{"formula": "CsRbMgI4", "sg": "I4mm", "xc": "DFT-HSE06", "bulk modulus B_0 [GPa]": 12}
{"formula": "ScCoP", "sg": "P31m", "xc": "WC", "average DOS within approximately ±0.4 eV of the Fermi level [states/eV per atom]": 0.643, "spin polarisation near the Fermi level [%]": -7.72}
{"formula": "Rh5Cr(10-10) surface", "sg": "#189", "case": "4.0 Å film", "xc": "optB88-vdW", "magnetic moment per atom [Bohr magnetons per atom]": 0.29}
{"formula": "ZnCu2Sc3", "sg": "#164", "case": "neutral Zn monovacancy, 36-atom cell", "xc": "vdW-DF2", "average DOS within approximately ±0.4 eV of the Fermi level [states/eV per atom]": 0.980}